Calculated properties

- Au2ZnSnS4 in I-42m: BLYP (remark: doubtful: it includes the strain energy of another functional's geometry) enthalpy of formation -0.22 eV atom⁻¹
- HfZrO4 (HZO) in P-4m2, +1.5% isotropic strain within the (001) plane: PBE0@PBE computed minimum direct band gap 6.816 eV
- CdZnTe2 in R3m, under +2.4% shear between [1-100] and [0001]: PET-OMat-S (machine-learned potential) ΔE vs. the undeformed cell 0.844 meV atom⁻¹, shear stress σ_s 0.345 GPa
- Fe2CoPt in P2/m: PET-OMat-S (machine-learned potential) atomic volume 12.7 Å^3/atom
- bridgmanite (magnesium metasilicate): PBE (remark: doubtful: it includes the strain energy of another functional's geometry) relative total energy (C2/m phase taken as zero) -32.18 meV atom⁻¹
- SnGeS2Se2, nanosheet, uniaxial strain of +2% parallel to the shortest primitive vector, no Poisson relaxation: HSE06@PBE electron affinity χ 5.55 eV
- InGaS2 in P-6m2, +4.5% isotropic strain within the (0001) plane: PBE0@PBE computed band-gap energy 1.61 eV
- TlGaAs2 in P4/mmm: PBEsol (remark: doubtful: the k-mesh, or the interpolation on it, may be too coarse) density of states within about 0.2 eV of the Fermi energy 0.521 states/eV per atom, Fermi velocity averaged over the Fermi surface 6.906 10⁵ m/s